crystal & symmetry & case & theory & result \\
\hline
NiPd & P4/mmm & 3 + 3 superlattice & DFT-PBE & formation energy 0.03 eV per atom \\
ordered HfSi₀.₅Ge₀.₅O₄ & Cmmm, #65 & 1 + 1 superlattice & SevenNet-l3i5 (machine-learned potential) & shear modulus (VRH average) 118.4 GPa; VRH Young's modulus 301.8 GPa; polycrystalline Poisson's ratio ν (Hill average) 0.275; longitudinal sound speed in the polycrystalline material 7.114 km s⁻¹; polycrystalline shear wave velocity 3.964 km s⁻¹; Debye temperature (elastic) 595.2 K \\
PdPb4 & Ccce & - & PET-OMAD-S (machine-learned potential) & average volume per atom 27.1 Å3/atom \\
ordered Al₀.₅Ga₀.₅P₀.₅As₀.₅ & P4̄m2, #115 & 4 + 4 superlattice & DFT-PBEsol & computed energy gap 1.00 eV \\